Calculated properties

Sc8Zr7N6 (space group R-3m) was studied in r2SCAN meta-GGA, where its magnetic moment per atom equals 0.00 μ_B/atom. tetragonal CsNa<sub>2</sub>VS<sub>4</sub> (space group I-42m) was studied in r2SCAN meta-GGA, where its average volume per atom equals 28.2 Å3/atom. orthorhombic CaTaSbO<sub>6</sub> (space group Pna2<sub>1</sub>) was studied in r2SCAN meta-GGA, where its average volume per atom equals 12.4 Å3/atom. triclinic Zr<sub>12</sub>Au<sub>4</sub>C<sub>9</sub>Bi<sub>6</sub> (space group P1) was studied in r2SCAN meta-GGA, where its ΔH<sub>f</sub> equals -0.71 eV/atom. Within r2SCAN meta-GGA, a (1 0 2) slab of monoclinic Li<sub>6</sub>BaCa<sub>3</sub>P<sub>2</sub>N<sub>8</sub> (space group P2<sub>1</sub>/c) is found to have a VBM depth below vacuum of 1.87 eV. Within r2SCAN+U, cubic trilithium vanadate (Li<sub>3</sub>VO<sub>4</sub>) (space group I-43m) is found to have a magnetic moment per atom of 0.00 μ_B/atom. Within r2SCAN+rVV10, a neutral Bi vacancy in Bi2Sn3Se6 (space group R-3m) (Bi-rich) is found to have a defect formation enthalpy ΔH<sub>f</sub> of 1.45 eV. Within r2SCAN meta-GGA, hexagonal CuAg<sub>3</sub>Au<sub>3</sub>Ga<sub>2</sub> (space group P-62m) is found to have a bulk elastic modulus of 119 GPa. Heusler Ru<sub>2</sub>TiSi (elements: metals) was studied in r2SCAN+rVV10, where its lowest E<sub>f</sub> (antisite pair) equals 1.51 eV. Tl4P2O7 (space group P-3m1) was studied in r2SCAN meta-GGA, where its ΔH<sub>f</sub> equals -1.79 eV/atom. monoclinic Pd<sub>3</sub>Sn<sub>2</sub>Ge (space group P2<sub>1</sub>/c) was studied in r2SCAN meta-GGA, where its modulus of rigidity equals 41 GPa and its Young's modulus (Y) equals 111 GPa. A (1 0 0) slab of tetragonal Ba<sub>5</sub>Sn<sub>3</sub>O (space group I4/mcm) was studied in r2SCAN+rVV10, where its specific surface energy equals 0.52 J m-2. Within HSE06 hybrid DFT, monoclinic Ba<sub>4</sub>Sr<sub>4</sub>Ca<sub>4</sub>H<sub>5</sub>F<sub>19</sub> (space group C2) is found to have an average volume per atom of 14.9 Å3/atom. Within DFT-LDA, K2HgSnS4 (space group I-42m) (compare: mixture) is found to have a volume V calculated within the local density approximation (LDA) of 23.56 Å3/atom and a LDA formation energy of -0.785 eV/atom. A (2 1 0) slab of cubic ordered Ge<sub>0.625</sub>Si<sub>0.375</sub> (space group P-43m) was studied in r2SCAN meta-GGA, where its specific surface energy equals 1.32 J m-2. A (2-1-11) slab of trigonal Ra<sub>3</sub>Pb<sub>6</sub>Te<sub>2</sub>Se<sub>7</sub> (space group P-31m) was studied in r2SCAN+rVV10, where its specific surface energy equals 0.43 J m-2.